Simulation summary

optB88-vdW//rev-vdW-DF2 predicts that the reaction Ni(Me-amd)* → Ni* + Me-amd* on Al/Ni-terminated NiAl(110) precovered with 5.3 Al(CH3) per nm² (0.94 nm² cell, Me-amd: N,N'-dimethylacetamidinate) (remark: the same calculation in rev-vdW-DF2 missed its lab check on clean surfaces' barriers; the saddle has no imaginary mode on a rigid slab) has a transition-state energy relative to that on the clean surface, both referenced to the gas phase of 0.36 eV.
optB88-vdW//rev-vdW-DF2 gives the elementary step HCHO* → HCO* + H* on CH-covered Ir(111) with 3.9 preadsorbed CH per nm² (1.03 nm² surface supercell) (remark: the same calculation in rev-vdW-DF2 missed its lab check on clean surfaces' barriers; the saddle is mainly another motion than the bond's breaking; the clean surface's value is doubtful) a transition-state energy relative to that on the clean surface, both referenced to the gas phase of 0.17 eV.
RPBE//rev-vdW-DF2 gives the reaction Ru(PhEt)(chd)* → Ru(cyclo[C(CHCH3)CHCHCHCHCH])(chd)* + H* on Ru(0001) precovered with 0.6 PhEt per nm² (1.59 nm² cell, PhEt: ethylbenzene, chd: 1,3-cyclohexadiene) a transition-state energy relative to that on the clean surface, both referenced to the gas phase of 0.43 eV.
RPBE//rev-vdW-DF2 gives C2H2* → 2 CH* on Zn-precovered Rh(111) (15.9 Zn/nm²) (1.01 nm² surface supercell) (remark: the saddle has no imaginary mode on a rigid slab; the clean surface's value is doubtful) a transition-state energy relative to that on the clean surface, both referenced to the gas phase of 3.82 eV.